Compound  Space group  experiment  Method  Result
Ba4AsPCl2  P2/m  -  r2SCAN+rVV10  effective hole mass parallel to b 1.4 m0; mh at 4° to the (100) plane normal 4.5 m0; hole eff. mass (4° from c) 11 m0
Na2CdPuS4  P2/m, monoclinic  -  DFT-r2SCAN  hole eff. mass (12° from [101]) 1.1 m0; hole eff. mass (9° from [10−1]) 2.6 m0; effective hole mass parallel to b 3.4 m0
Lu(TeO3)F  P21/m, monoclinic  -  DFT-r2SCAN  mh at 3° to the (100) plane normal 0.93 m0; hole eff. mass (3° from c) 3.0 m0; effective hole mass parallel to b 20 m0
Fr2SiB4O9  C2, monoclinic  -  DFT-r2SCAN  effective mass of holes normal to the (100) plane 5.6 m0
Rb3ThCl7  Cm  -  r2SCAN+rVV10  hole eff. mass (4° from ab-plane normal) 1.7 m0; effective hole mass parallel to b 8.6 m0
Ag2SnGeS4  Pmn21, orthorhombic  -  DFT-r2SCAN  a-axis hole mass mh,a 0.20 m0; effective hole mass parallel to b 1.3 m0; mh* (∥ c) 7.0 m0
BiAl2S4  P4/nnc, tetragonal  -  DFT-r2SCAN  hole eff. mass (ab plane) 2.0 m0; mh* (∥ c) 0.76 m0
PbSe  Cmcm, orthorhombic  PbSe (Fm-3m): hole mass = 0.34 m_e (300 K); PbSe (halite, Fm-3m): hole mass = 0.34 m_e  r2SCAN+rVV10  a-axis hole mass mh,a 0.15 m0; mh* (∥ c) 0.17 m0; effective hole mass parallel to b 2.6 m0
MnCrGeF6  Cc, monoclinic  -  r2SCAN+U  a-axis hole mass mh,a 24 m0
Ba2CaPbSe4  P2/m  -  r2SCAN+rVV10  hole eff. mass (3° from ab-plane normal) 0.60 m0; effective hole mass parallel to b 0.80 m0; effective mass of holes at 3° to the a-axis 1.4 m0
LaZr2F11  Ibam, orthorhombic  -  DFT-r2SCAN  effective hole mass parallel to b 6.5 m0; a-axis hole mass mh,a 12 m0; mh* (∥ c) 14 m0
C34H32CoN6O6  P-1, triclinic  -  r2SCAN+rVV10  hole eff. mass (6° from [011]) 22 m0
C10H11Cl4CuN3  P-1, triclinic  -  r2SCAN+rVV10  hole eff. mass (3° from [110]) 12 m0
BaEuCu2S2F2  P4mm, tetragonal  -  DFT-r2SCAN  hole eff. mass (ab plane) 46 m0
Ba4YRu3O12  Cm  -  DFT-r2SCAN  effective hole mass parallel to b 9.7 m0; hole eff. mass (7° from [101]) 37 m0
C7H3AgN2O6  P21/c, monoclinic  -  r2SCAN+rVV10  a-axis hole mass mh,a 3.7 m0
MgGaRhO4  Imma, orthorhombic  -  DFT-r2SCAN  mh* (∥ c) 1.7 m0; a-axis hole mass mh,a 2.1 m0; effective hole mass parallel to b 2.2 m0
UP2O8Cl  C2/m, monoclinic  -  DFT-r2SCAN  hole eff. mass (9° from c) 37 m0
rhombohedral ErOF  -  -  DFT-r2SCAN  hole eff. mass (ab plane) 1.9 m0
Lu2MgFeO6  P-1, triclinic  -  r2SCAN+U  hole eff. mass (5° from [011]) 2.8 m0; mh at 4° to the (100) plane normal 8.9 m0; hole eff. mass (4° from [01−1]) 28 m0
Mn(H2PO2)2  R-3, rhombohedral  -  DFT-r2SCAN  mh* (∥ c) 36 m0
Tl3Sc3USe8  R-3m  -  r2SCAN+rVV10  hole eff. mass (ab plane) 1.5 m0; mh* (∥ c) 0.92 m0
RaGaAtO6  P312, trigonal  -  DFT-r2SCAN  hole eff. mass (ab plane) 3.6 m0; mh* (∥ c) 2.6 m0
Y2HfO5  Pnma, orthorhombic  -  DFT-r2SCAN  effective hole mass parallel to b 2.7 m0; mh* (∥ c) 2.7 m0; a-axis hole mass mh,a 16 m0